Simulation summary

crystal, space group, functional, result, experiment
Lu3Ga2Al3O12 garnet, -, "r2SCAN, quasi-harmonic to first order", direction-averaged linear expansion coefficient α_L(300 K) computed with the r2SCAN functional 7.0 ×10⁻⁶ K⁻¹; average linear thermal expansion coefficient from 300 to 1000 K calculated with r2SCAN 8.4 ×10⁻⁶ K⁻¹; mode-averaged Grüneisen parameter at room temperature calculated with the r²SCAN functional 1.41; thermal pressure coefficient αK_T at room temperature calculated with r²SCAN 3.88 MPa/K, -
FeAl4N5, No. 82, "r2SCAN, quasi-harmonic to first order", direction-averaged linear expansion coefficient α_L(300 K) computed with the r2SCAN functional 3.1 ×10⁻⁶ K⁻¹; average linear thermal expansion coefficient from 300 to 1000 K calculated with r2SCAN 4.9 ×10⁻⁶ K⁻¹; mode-averaged Grüneisen parameter at room temperature calculated with the r²SCAN functional 0.77; thermal pressure coefficient αK_T at room temperature calculated with r²SCAN 1.87 MPa/K, -
MnIr2Se4, Fd-3m, "r2SCAN, quasi-harmonic to first order", direction-averaged linear expansion coefficient α_L(300 K) computed with the r2SCAN functional 6.2 ×10⁻⁶ K⁻¹; average linear thermal expansion coefficient from 300 to 1000 K calculated with r2SCAN 6.6 ×10⁻⁶ K⁻¹; mode-averaged Grüneisen parameter at room temperature calculated with the r²SCAN functional 0.95; thermal pressure coefficient αK_T at room temperature calculated with r²SCAN 1.74 MPa/K, -
LiNi3, No. 44, "r2SCAN, quasi-harmonic to first order", direction-averaged linear expansion coefficient α_L(300 K) computed with the r2SCAN functional 13.3 ×10⁻⁶ K⁻¹; average linear thermal expansion coefficient from 300 to 1000 K calculated with r2SCAN 14.8 ×10⁻⁶ K⁻¹; mode-averaged Grüneisen parameter at room temperature calculated with the r²SCAN functional 1.64; thermal pressure coefficient αK_T at room temperature calculated with r²SCAN 5.72 MPa/K, -
LaBeB3O7, No. 7, "r2SCAN, quasi-harmonic to first order", direction-averaged linear expansion coefficient α_L(300 K) computed with the r2SCAN functional 7.0 ×10⁻⁶ K⁻¹; average linear thermal expansion coefficient from 300 to 1000 K calculated with r2SCAN 9.1 ×10⁻⁶ K⁻¹; mode-averaged Grüneisen parameter at room temperature calculated with the r²SCAN functional 1.39; thermal pressure coefficient αK_T at room temperature calculated with r²SCAN 3.57 MPa/K, -
AlMoO4, No. 12, "r2SCAN, quasi-harmonic to first order", direction-averaged linear expansion coefficient α_L(300 K) computed with the r2SCAN functional 4.3 ×10⁻⁶ K⁻¹; average linear thermal expansion coefficient from 300 to 1000 K calculated with r2SCAN 5.9 ×10⁻⁶ K⁻¹; mode-averaged Grüneisen parameter at room temperature calculated with the r²SCAN functional 1.10; thermal pressure coefficient αK_T at room temperature calculated with r²SCAN 3.19 MPa/K, -
NiGaAl2, Pnma, "r2SCAN, quasi-harmonic to first order", direction-averaged linear expansion coefficient α_L(300 K) computed with the r2SCAN functional 12.4 ×10⁻⁶ K⁻¹; average linear thermal expansion coefficient from 300 to 1000 K calculated with r2SCAN 13.4 ×10⁻⁶ K⁻¹; mode-averaged Grüneisen parameter at room temperature calculated with the r²SCAN functional 1.67; thermal pressure coefficient αK_T at room temperature calculated with r²SCAN 4.35 MPa/K, -
BaSrLa4Be2O10, No. 4, "r2SCAN, quasi-harmonic to first order", direction-averaged linear expansion coefficient α_L(300 K) computed with the r2SCAN functional 11.7 ×10⁻⁶ K⁻¹; average linear thermal expansion coefficient from 300 to 1000 K calculated with r2SCAN 13.0 ×10⁻⁶ K⁻¹; mode-averaged Grüneisen parameter at room temperature calculated with the r²SCAN functional 1.76; thermal pressure coefficient αK_T at room temperature calculated with r²SCAN 4.26 MPa/K, -
Ta3V3C, I41/amd, "r2SCAN, quasi-harmonic to first order", direction-averaged linear expansion coefficient α_L(300 K) computed with the r2SCAN functional 5.9 ×10⁻⁶ K⁻¹; average linear thermal expansion coefficient from 300 to 1000 K calculated with r2SCAN 6.4 ×10⁻⁶ K⁻¹; mode-averaged Grüneisen parameter at room temperature calculated with the r²SCAN functional 1.33; thermal pressure coefficient αK_T at room temperature calculated with r²SCAN 3.44 MPa/K, -
Ca3(BO3)2 (tricalcium borate), No. 58, "r2SCAN, quasi-harmonic to first order", direction-averaged linear expansion coefficient α_L(300 K) computed with the r2SCAN functional 8.4 ×10⁻⁶ K⁻¹; average linear thermal expansion coefficient from 300 to 1000 K calculated with r2SCAN 9.8 ×10⁻⁶ K⁻¹; mode-averaged Grüneisen parameter at room temperature calculated with the r²SCAN functional 1.10; thermal pressure coefficient αK_T at room temperature calculated with r²SCAN 2.46 MPa/K, -
LaAgO2, No. 194, "r2SCAN, quasi-harmonic to first order", direction-averaged linear expansion coefficient α_L(300 K) computed with the r2SCAN functional 3.1 ×10⁻⁶ K⁻¹; average linear thermal expansion coefficient from 300 to 1000 K calculated with r2SCAN 4.0 ×10⁻⁶ K⁻¹; mode-averaged Grüneisen parameter at room temperature calculated with the r²SCAN functional 0.48; thermal pressure coefficient αK_T at room temperature calculated with r²SCAN 0.89 MPa/K, -
CoO2, Pbcn, "r2SCAN, quasi-harmonic to first order", direction-averaged linear expansion coefficient α_L(300 K) computed with the r2SCAN functional 6.0 ×10⁻⁶ K⁻¹; average linear thermal expansion coefficient from 300 to 1000 K calculated with r2SCAN 8.1 ×10⁻⁶ K⁻¹; mode-averaged Grüneisen parameter at room temperature calculated with the r²SCAN functional 1.34; thermal pressure coefficient αK_T at room temperature calculated with r²SCAN 4.45 MPa/K, -
Eu2Ag6Zn3In8, No. 166, "r2SCAN, quasi-harmonic to first order", direction-averaged linear expansion coefficient α_L(300 K) computed with the r2SCAN functional 24.0 ×10⁻⁶ K⁻¹; mode-averaged Grüneisen parameter at room temperature calculated with the r²SCAN functional 2.42; thermal pressure coefficient αK_T at room temperature calculated with r²SCAN 4.67 MPa/K, -
BaSrF4, No. 141, "r2SCAN, quasi-harmonic to first order", direction-averaged linear expansion coefficient α_L(300 K) computed with the r2SCAN functional 18.6 ×10⁻⁶ K⁻¹; mode-averaged Grüneisen parameter at room temperature calculated with the r²SCAN functional 1.71; thermal pressure coefficient αK_T at room temperature calculated with r²SCAN 3.60 MPa/K, -
θ-aluminium oxide, -, "r2SCAN, quasi-harmonic to first order", direction-averaged linear expansion coefficient α_L(300 K) computed with the r2SCAN functional 4.5 ×10⁻⁶ K⁻¹; average linear thermal expansion coefficient from 300 to 1000 K calculated with r2SCAN 6.4 ×10⁻⁶ K⁻¹; mode-averaged Grüneisen parameter at room temperature calculated with the r²SCAN functional 0.96; thermal pressure coefficient αK_T at room temperature calculated with r²SCAN 2.70 MPa/K, "Al2O3 (hexagonal, R-3c): linear thermal expansion coefficient 9 10⁻⁶/K; Al2O3 (α-Al2O3, R-3c): Grüneisen parameter 1.27 (298 K)"
orthorhombic perovskite samarium scandium oxide, -, "r2SCAN, quasi-harmonic to first order", direction-averaged linear expansion coefficient α_L(300 K) computed with the r2SCAN functional 7.6 ×10⁻⁶ K⁻¹; average linear thermal expansion coefficient from 300 to 1000 K calculated with r2SCAN 8.9 ×10⁻⁶ K⁻¹; mode-averaged Grüneisen parameter at room temperature calculated with the r²SCAN functional 1.52; thermal pressure coefficient αK_T at room temperature calculated with r²SCAN 3.95 MPa/K, -
Hf2ZrO3, No. 189, "r2SCAN, quasi-harmonic to first order", direction-averaged linear expansion coefficient α_L(300 K) computed with the r2SCAN functional 6.7 ×10⁻⁶ K⁻¹; average linear thermal expansion coefficient from 300 to 1000 K calculated with r2SCAN 7.9 ×10⁻⁶ K⁻¹; mode-averaged Grüneisen parameter at room temperature calculated with the r²SCAN functional 1.64; thermal pressure coefficient αK_T at room temperature calculated with r²SCAN 4.37 MPa/K; linear thermal expansion coefficient along the a axis at room temperature (r2SCAN) 5.3 ×10⁻⁶ K⁻¹; linear thermal expansion coefficient along the b axis at room temperature (r2SCAN) 5.3 ×10⁻⁶ K⁻¹, -
calcite-type TiBO3, R-3c, "r2SCAN, quasi-harmonic to first order", direction-averaged linear expansion coefficient α_L(300 K) computed with the r2SCAN functional 5.6 ×10⁻⁶ K⁻¹; average linear thermal expansion coefficient from 300 to 1000 K calculated with r2SCAN 7.1 ×10⁻⁶ K⁻¹; mode-averaged Grüneisen parameter at room temperature calculated with the r²SCAN functional 1.11; thermal pressure coefficient αK_T at room temperature calculated with r²SCAN 3.05 MPa/K, -